Calculated properties

MoB3 (space group R-3m); PBEsol; density of states within about 0.2 eV of the Fermi energy: 0.116 states/eV per atom
intermetallic Nb2Ni (space group I4/mcm, tetragonal); HSE12; density of states within about 0.2 eV of the Fermi energy: 0.773 states/eV per atom; polycrystalline shear modulus in the Voigt-Reuss-Hill approximation: 57.00 GPa; Hill-averaged Young's modulus: 157.1 GPa; single-crystal elastic constant C11: 293.3 GPa; single-crystal elastic constant C12: 212.2 GPa; single-crystal elastic constant C13: 138.8 GPa
MgRuIrGa (space group F-43m); PBEsol; density of states within about 0.2 eV of the Fermi energy: 0.857 states/eV per atom; average v_F: 4.953 10⁵ m/s; polycrystalline shear modulus in the Voigt-Reuss-Hill approximation: 86.24 GPa; Hill-averaged Young's modulus: 225.3 GPa; single-crystal elastic constant C11: 265.3 GPa; single-crystal elastic constant C12: 157.8 GPa
CuGeP2 (space group I-42d, tetragonal), (001) in-plane biaxial strain of +2%, no out-of-plane cell relaxation; r2SCAN+rVV10; density of states within about 0.2 eV of the Fermi energy: 0.508 states/eV per atom